LDA run on NiS2, Pt substituting for Ni in a sheet, 1 in 8 finished: valence band maximum below the vacuum level = 5.57 eV
HSE06 run on SrRh2O6 [P-31m, #162], (11-20) surface plane, 7.8 Å film (remark: doubtful: the cells may be in different spin or electronic states, so their differences needn't come from the stated change) finished: valence band maximum below the vacuum level = 6.34 eV
HSE12s run on CsReCl6 [R-3, #148], (11-20) surface plane, 9.3 Å film (remark: doubtful: this k-mesh is coarse for a metal) finished: valence band maximum below the vacuum level = 7.61 eV
LDA run on RbCoBiCl6 [P312, #149], (11-20) surface plane, 6.7 Å film finished: valence band maximum below the vacuum level = 5.88 eV
r²SCAN+rVV10 run on frankdicksonite (barium difluoride), (110) surface plane, 4.3 Å film finished: valence band maximum below the vacuum level = 7.18 eV
r²SCAN+rVV10 run on Pt2PdSe6 [P-31m, #162], two-dimensional crystal, 1 layer finished: valence band maximum below the vacuum level = 5.87 eV
PBEsol run on rhombohedral NdOF [R-3m], (0001) surface, 19.5 Å film (remark: doubtful: the run may have ended in a false, metastable or unconverged electronic or spin state) finished: valence band maximum below the vacuum level = 4.04 eV
r2SCAN run on NaMg2AlSe4 [I-42m, #121], (100) surface plane, 15.7 Å film finished: valence band maximum below the vacuum level = 5.85 eV
HSE06+D3 run on GaTe [R-3m], sheet, 3 layers finished: valence band maximum below the vacuum level = 5.14 eV [experimental value: GaTe (C2/m): ionisation energy 4.95 eV]
r²SCAN+D3(BJ)-ATM run on ScPS4, neutral S vacancy (site 4 of 4) in a sheet, 36-atom cell (remark: doubtful) finished: valence band maximum below the vacuum level = 6.39 eV
BEEF-vdW run on Fr2PdBr6 [Fm-3m], (111) surface, 18.6 Å film finished: valence band maximum below the vacuum level = 6.28 eV
r2SCAN run on ordered Sc2CS0.5Se0.5 [P-6m2, #187], (11-20) surface plane, 3.4 Å film finished: valence band maximum below the vacuum level = 4.48 eV